First-principles data

formula; symmetry; system; functional; remark; result
paraelectric dipotassium selenate; -; -; r2SCAN+rVV10; -; magnetic moment 0.00 μB/atom
Bi3InO7; C2221; (100) surface; r2SCAN meta-GGA; perhaps lowered by a distortion; specific surface energy 0.64 J/m²